Simulation summary

When the gas-phase dissociation RuCpCl(CO) → RuCp(CO) + Cl is calculated with r2SCAN-D4//ωB97X-D3(BJ) (remark: not checked against measurements), the BDE at 0 K is 4.14 eV.
When the gas-phase dissociation ZnH(OiPr) → Zn(OiPr) + H is calculated with r2SCAN-D4//ωB97X-D3(BJ) (remark: not checked against measurements), the BDE at 0 K is 3.35 eV.
We ran PBE0-D3(BJ)//ωB97X-D3(BJ) on the gas-phase dissociation Ga(acac) → Ga + acac (acac: acetylacetonato) (remark: not checked against measurements) and found that its BDE at 0 K is 4.25 eV.
We ran r2SCAN-D4//ωB97X-D3(BJ) on the gas-phase dissociation SiCl2(NMe3) → SiCl2 + NMe3 (remark: not checked against measurements) and found that its BDE at 0 K is 1.18 eV.
When the gas-phase dissociation BCl2(SMe) → BCl(SMe) + Cl is calculated with ωB97M-V//ωB97X-D3(BJ) (remark: not checked against measurements), the BDE at 0 K is 5.14 eV.
When the dissociation of SiF2(OH) into SiF(OH) and F in the gas phase is calculated with CCSD(T)//ωB97X-D3(BJ) (remark: not checked against measurements), the BDE at 0 K is 4.51 eV.
We ran r2SCAN-D4//ωB97X-D3(BJ) on the gas-phase dissociation YH(NHMe)2 → YH(NHMe) + NHMe (remark: not checked against measurements) and found that its BDE at 0 K is 3.72 eV.
We ran CCSD(T)//ωB97X-D3(BJ) on the gas-phase dissociation Hf(O)H → HfO + H (remark: not checked against measurements) and found that its BDE at 0 K is 2.09 eV.
We ran ωB97M-V//ωB97X-D3(BJ) on the W(CO)2 + N2 dissociation channel of the isolated W(CO)2(N2) molecule (remark: not checked against measurements) and found that its BDE at 0 K is 1.18 eV.
We ran B2GP-PLYP-D3(BJ)//ωB97X-D3(BJ) on the gas-phase dissociation InMe3(NCMe) → InMe3 + MeCN (NCMe: acetonitrile) (remark: not checked against measurements) and found that its BDE at 0 K is 0.48 eV.
When the gas-phase dissociation AlMe2(OCH2CF3) → AlMe2 + OCH2CF3 is calculated with ωB97M-V//ωB97X-D3(BJ) (remark: not checked against measurements), the BDE at 0 K is 5.25 eV.
We ran CCSD(T)//ωB97X-D3(BJ) on the gas-phase dissociation Si(nPr)F2 → Si(nPr)F + F (remark: not checked against measurements) and found that its BDE at 0 K is 5.18 eV.
When the dissociation of GeBrI2 into GeI2 and Br in the gas phase is calculated with B2GP-PLYP-D3(BJ)//ωB97X-D3(BJ) (remark: not checked against measurements), the BDE at 0 K is 1.68 eV.
We ran PBE0-D3(BJ)//ωB97X-D3(BJ) on the dissociation of CrF3 into CrF2 and F in the gas phase (remark: not checked against measurements) and found that its BDE at 0 K is 4.56 eV.
When the gas-phase dissociation AuMe3 → AuMe2 + CH3 is calculated with CCSD(T)//ωB97X-D3(BJ) (remark: not checked against measurements), the BDE at 0 K is 1.78 eV.
When the gas-phase dissociation MoO(OH) → MoO + OH is calculated with CCSD(T)//ωB97X-D3(BJ) (remark: not checked against measurements; some of this molecule's thresholds have a large triples correction), the BDE at 0 K is 5.03 eV.
We ran PBE0-D3(BJ)//ωB97X-D3(BJ) on the gas-phase dissociation RhH2Cl → RhHCl + H (remark: not checked against measurements; a species has a lower, rearranged form) and found that its BDE at 0 K is 2.61 eV.
When the gas-phase dissociation SiMe2(NMe2) → SiMe(NMe2) + CH3 is calculated with CCSD(T)//ωB97X-D3(BJ) (remark: not checked against measurements), the BDE at 0 K is 1.98 eV.
We ran B2GP-PLYP-D3(BJ)//ωB97X-D3(BJ) on the dissociation of H2O into OH and H in the gas phase (remark: not checked against measurements) and found that its BDE at 0 K is 4.93 eV.
When the gas-phase dissociation VO2(OH) → VO(OH) + O is calculated with CCSD(T)//ωB97X-D3(BJ) (remark: not checked against measurements; some of this molecule's thresholds have a large triples correction), the BDE at 0 K is 6.06 eV.
When the dissociation of NbF5(CO) into NbF4(CO) and F in the gas phase is calculated with r2SCAN-D4//ωB97X-D3(BJ) (remark: not checked against measurements), the BDE at 0 K is 5.32 eV.
We ran r2SCAN-D4//ωB97X-D3(BJ) on the gas-phase dissociation Ir(C2H4)2 → Ir(C2H4) + C2H4 (remark: not checked against measurements) and found that its BDE at 0 K is 2.46 eV.
We ran r2SCAN-D4//ωB97X-D3(BJ) on the gas-phase dissociation MoO2Et → MoO2 + C2H5 (remark: not checked against measurements) and found that its BDE at 0 K is 3.00 eV.
When the dissociation of SnCl(NH2)3 into Sn(NH2)3 and Cl in the gas phase is calculated with PBE0-D3(BJ)//ωB97X-D3(BJ) (remark: not checked against measurements), the BDE at 0 K is 3.85 eV.
We ran r2SCAN-D4//ωB97X-D3(BJ) on the gas-phase dissociation W(O)Me2 → W(O)Me + CH3 (remark: not checked against measurements; a ground state's spin is unsure) and found that its BDE at 0 K is 3.15 eV.
When the gas-phase dissociation Si(CH2SiMe3)F3 → SiF3 + CH2SiMe3 is calculated with r2SCAN-D4//ωB97X-D3(BJ) (remark: not checked against measurements), the BDE at 0 K is 4.11 eV.
We ran PBE0-D3(BJ)//ωB97X-D3(BJ) on the gas-phase dissociation B(NHMe)3 → B(NHMe)2 + NHMe (remark: not checked against measurements) and found that its BDE at 0 K is 4.87 eV.
We ran PBE0-D3(BJ)//ωB97X-D3(BJ) on the dissociation of IrH(CO)3 into Ir(CO)3 and H in the gas phase (remark: not checked against measurements) and found that its BDE at 0 K is 3.24 eV.
We ran B2GP-PLYP-D3(BJ)//ωB97X-D3(BJ) on the gas-phase dissociation GeH2Et → GeHEt + H (remark: not checked against measurements) and found that its BDE at 0 K is 2.35 eV.
When the fragmentation of NiCl into nickel and chlorine atoms in the vapor phase is calculated with B2GP-PLYP-D3(BJ)//ωB97X-D3(BJ) (remark: not checked against measurements; the double hybrid and the other functionals disagree; spin-contaminated; an electronic state is unsure), the BDE at 0 K is 2.82 eV.
We ran B2GP-PLYP-D3(BJ)//ωB97X-D3(BJ) on the gas-phase dissociation SnF4(NH3) → SnF4 + NH3 (remark: not checked against measurements) and found that its BDE at 0 K is 1.18 eV.
When the gas-phase dissociation HNEtMe → NHEt + CH3 (parent molecule: ethylmethylamine) is calculated with PBE0-D3(BJ)//ωB97X-D3(BJ) (remark: not checked against measurements), the BDE at 0 K is 3.33 eV.